Q: What does DFT (PBEsol) give for the (100) surface of Li2VAlO4 (Pmmn) (6.1 Å film)?
A: The ionization potential is 2.6 eV.

Task: estimate the PBE+D3(BJ) result for O4 Sn3 Zn1 (Pmm2, #25).
Answer: enthalpy of formation -1.3 eV per atom

Q: What does MACE-MPA-0 (machine-learned potential) give for the (11-20) surface of CoAgAs4 (R-3m) (6.3 Å film)?
A: The surface energy per unit area is 0.4 J/m².

Task: estimate the DFT (PBE) result for a (100)-cut slab of Ag1 Al1 Cu1 (roughly 8 Å in thickness, outermost Ag sites occupied by Ir).
Answer: near-Fermi-level density of states (DOS, window half-width ≈ 0.2 eV) 0.423 states/eV per atom

Q: What does LDA+U give for the (100) face of ordered SrHf0.5Ti0.5O3 (I4/m, #87) (slab thickness = 8.4 Å)?
A: The ionization potential is 6.2 eV.

Q: What does HSE06@PBE give for an ultrathin sheet of boron nitride (Fmm2, #42) (2L)?
A: The ionization potential is 6.5 eV.

Q: What does DFT (PBEsol) give for Sb2ScFeO6 (R3m) (remark: not the ground state)?
A: The enthalpy of formation is -1.8 eV per atom.

Task: estimate the optB88-vdW result for C1 Hf2 N1 (P4/mmm, #123).
Answer: calculated band gap E_g 0.0 eV

Q: What does DFT (PBE) give for LiCrO2 (C2/m)?
A: The calculated largest gap near E_F is 1.489 eV and the calculated HOMO-LUMO energy gap ΔE_HL is 1.489 eV.

Q: What does DFT (PBEsol) give for the (010) surface of M'-YTaO4 (P2/c) (10.8 Å film)?
A: The ionization potential is 7.6 eV.

Q: What does SCAN give for As1 Br5 Mg4 (P-62m, #189)?
A: The enthalpy of formation is -1.4 eV per atom.

Task: estimate the PBE+D3 result for the point defect Bi_Si (next to 4 C) in ordered Si1.5Ge0.5C (I-4m2, #119) (1 of 15 replaced).
Answer: near-Fermi-level density of states (DOS, window half-width ≈ 0.4 eV) 0.236 states/eV per atom